* α-cristobalite SiO2(101) slab with single (Q3) silanols at a coverage of 4.9 nm⁻², surface O atom (bonded to H and Si, and to Al of the adsorbate; 0.1 Å below the adsorbate-free surface's top heavy atom) beside the adsorbed product of the step O-AlMe2* + H2O → O-AlMe(OH)* + CH4 (earlier: AlMe3 monomer binds at O-H and loses Me as CH4), 0.61 nm⁻² coverage: r2SCAN+rVV10 (remark: the product may have lower forms) O–H bond length 0.97 angstrom, O–Si bond length 1.69 angstrom, surface–adsorbate O–Al bond length 1.98 angstrom